ZnPd4Ca2Sb3 (space group P-4m2) | DFT-r2SCAN | Pd–Sb nearest-neighbor distance 2.58 Å | Pd–Zn nearest-neighbor distance 2.60 Å | Ca–Sb nearest-neighbor distance 3.37 Å
Pt4Ni3Fe4 (space group Immm) | DFT-r2SCAN | Fe–Ni nearest-neighbor distance 2.54 Å | Fe–Pt nearest-neighbor distance 2.60 Å | Ni–Pt nearest-neighbor distance 2.61 Å
SnIn2ZnF6 (space group R-3) | DFT-r2SCAN | Zn–F nearest-neighbor distance 2.04 Å | In–F nearest-neighbor distance 2.35 Å | Sn–F nearest-neighbor distance 2.53 Å
Pd3NiK4O8 (space group C2/m) | r²SCAN+U | Pd–O nearest-neighbor distance 2.02 Å | Ni–O nearest-neighbor distance 2.08 Å | K–O nearest-neighbor distance 2.45 Å
PbN2H6Cl2 (space group C2/m) | r²SCAN+rVV10 | N–H nearest-neighbor distance 1.02 Å | H–Cl nearest-neighbor distance 2.44 Å | Pb–N nearest-neighbor distance 2.65 Å
CuSr2N2 (space group I4/mmm) | DFT-r2SCAN | Cu–N nearest-neighbor distance 1.79 Å | Sr–N nearest-neighbor distance 2.60 Å
Y7SiSe5 (space group Cmcm) | DFT-r2SCAN | Y–Se nearest-neighbor distance 2.79 Å | Y–Si nearest-neighbor distance 2.88 Å
Ti2MoAu2 (space group Cmmm) | DFT-r2SCAN | Ti–Mo nearest-neighbor distance 2.71 Å | Ti–Au nearest-neighbor distance 2.76 Å